Calculated properties

| crystal | symmetry | case | method | remark | result | experimental value |
|---|---|---|---|---|---|---|
| MoSiTe3 | R-3 | - | r²SCAN+rVV10 | - | heat of formation -0.13 eV atom⁻¹ | - |
| double perovskite barium indium niobate | - | - | r²SCANh | - | calculated min. direct gap 4.99 eV; theoretical density 6.76 g/cc; signed distance to the hull of all other phases (positive above) -65 meV atom⁻¹ | - |
| europium(II) sulfate | I4_1/a | - | HSE06, on the structure from r²SCAN | - | ε∞ (HSE06) 2.93 | - |
| NiTi4S8 | C2/m | - | r2SCAN | - | heat of formation -1.42 eV atom⁻¹ | - |
| BaCaSn | Pnma | temperature: 300, doping: 20 | r2SCAN | - | electron conductivity effective mass m*c (n = 10²⁰ cm⁻³, T = 300 K) 0.41 m_0; Fermi surface complexity factor at room temperature for an electron concentration of 10²⁰ cm⁻³ 1.1; maximum n-type power factor along the best axis at room temperature (τ = 10 fs) 6.2 μW/(cm K²); p-type conductivity mass at room temperature and a doping level of 10²⁰ cm⁻³ 0.99 m_0; Fermi surface complexity factor at room temperature for a hole concentration of 10²⁰ cm⁻³ 2.1; best-axis power factor S²σ at optimal hole doping at room temperature for a relaxation time of 10 fs 13.8 μW/(cm K²) | - |
| Sr2Ca2Al5 | P6_3/mmc | - | r2SCAN | - | net magnetic moment μ 0.00 μ_B/atom | - |
| KBC7 | R-3m | - | r2SCAN | - | volume 13.2 Å³ per atom | - |
| SrGe(BO3)2 | P2_1/c | - | the Bethe-Salpeter equation (on r²SCAN's bands) | - | S1 exciton binding energy (BSE) 1.291 eV; energy offset ΔE of the lowest optically bright exciton from the lowest singlet state 86 meV; energy of the first non-dark singlet exciton relative to the lowest singlet 8 meV; total oscillator strength of the lowest bright exciton 0.14 per nm³; oscillator strength f of the lowest-energy bright exciton, maximized over light polarization 0.4 per nm³; E(S1) − E(T1) 166.2 meV | - |
| NbClF3 | C2/m | - | r²SCAN+rVV10 | - | theoretical density 3.68 g/cc; signed distance to the hull of all other phases (positive above) 25 meV atom⁻¹; atomization energy per atom 5.00 eV atom⁻¹ | - |
| Li2TcO3 | C2/m | - | r2SCAN | - | largest local moment 1.29 Bohr magnetons; μ_0M_s 0.00 T | - |
| Sr2MnUO6 | R-3 | - | r²SCAN+U fit to orders | - | magnon band width W_mag (fit to spin configurations) 9 meV; paramagnetic Curie temperature θp by total-energy mapping of magnetic orders 44 K | - |
| PbCu(AsO4)(OH) | Pnma | - | r2SCAN | - | theoretical density 6.56 g/cc; signed distance to the hull of all other phases (positive above) 3 meV atom⁻¹; atomization energy per atom 4.14 eV atom⁻¹ | density = 6.57 g/cm³ (duftite-α, calculated from cell, X-ray cell) |
| Ba2SrF6 | P-62m | - | r2SCAN | - | net magnetic moment μ 0.00 μ_B/atom | - |
| NaPtSi3 | I4mm | - | r2SCAN | - | N_Si,p(EF) 0.226 per eV per atom of any kind | - |
| LuMgCo4 | F-43m | double counting: fixed, kelvin: 600 | PBEsol+DMFT at 600 K with a fixed double counting, paramagnetic | - | DMFT gap in the paramagnetic phase 0.0 eV; m*/m_DFT from DMFT 2.0; coefficient of the T-linear electronic heat capacity per formula unit in DMFT 65.8 mJ/(mol K²); largest long-lived local moment along one axis in paramagnetic DMFT 0.5 Bohr magnetons; largest DMFT instantaneous on-site magnetic moment (z component) 1.52 Bohr magnetons | - |
| HgZnMoO4 | F-43m | - | HSE06 | - | calculated min. direct gap 4.32 eV | - |
| NbSn13 | P4/m | - | r2SCAN | - | heat of formation 0.10 eV atom⁻¹ | - |
| Li7Ce2Co2 | Cmmm | - | r2SCAN | - | theoretical density 3.25 g/cc; signed distance to the hull of all other phases (positive above) 83 meV atom⁻¹; atomization energy per atom 2.57 eV atom⁻¹; N(EF) 0.71 per eV per atom | - |
| Cu3BrCl2 | I4/mmm | - | r²SCAN+rVV10 | - | volume 17.1 Å³ per atom | - |
| Mg2SeS | R-3m | - | r²SCAN+rVV10 | - | theoretical density 3.53 g/cc; signed distance to the hull of all other phases (positive above) 13 meV atom⁻¹; atomization energy per atom 3.92 eV atom⁻¹ | - |
| CsNp2Se6 | C2/m | - | r²SCAN+rVV10 | - | net magnetic moment μ 0.78 μ_B/atom | - |
| RbMn2AlO6 | P1 | - | r²SCAN+rVV10 | - | heat of formation -2.43 eV atom⁻¹ | - |
| TiVO4 | Pmn21 | - | r2SCAN | the magnetic order is undecided | net magnetic moment μ 0.17 μ_B/atom | - |
| Hf2Pt2Au | P4/mbm | - | PBE | - | theoretical density 16.63 g/cc; signed distance to the hull of all other phases (positive above) 44 meV atom⁻¹; atomization energy per atom 6.29 eV atom⁻¹; N(EF) 0.60 per eV per atom | - |